With CCSD(T)//ωB97X-D3(BJ), we obtain for the gas-phase dissociative ionization e⁻ + nBuOH → CH3CH2CH2CHOH⁺ + H + 2 e⁻ (parent molecule: 1-butanol) a thermochemical threshold energy at 0 K of 10.50 eV. With RPBE, we obtain for the Σ3 (111)[1-10] symmetric tilt grain boundary in fcc Cu (pulled along its normal at 0 K with the lateral lattice held, 12-site bicrystal 2.5 Å across at its narrowest with boundaries 12 Å apart) (remark: not checked against measurements; too small to tell from the scatter between runs) a change in the ideal tensile strength from the perfect crystal's (that being pulled the same way in its smallest cell) of -0.2 %. Calculations on a single adatom of Cu on Mo(110) with one quarter of its top-layer sites taken by Ga with RPBE (remark: the same calculation in r2SCAN+rVV10 missed its lab check on metal adatoms; the added element's arrangement is assumed) yield an adsorption energy from the free atom (negative if bound) of -2.789 eV. With LAK on r²SCAN geometries, we obtain for an O atom (bonded to 2 In and 2 Zn at 1.92 to 2.24 Å) in a-In–Ga–Zn–O with cation ratio In:Ga:Zn = 3:1:1 (defect-free, melt-quenched sample 3) (remark: such values missed their lab check; a learned potential made the glass) a quadrupole coupling C_Q of ¹⁷O of 2.01 MHz.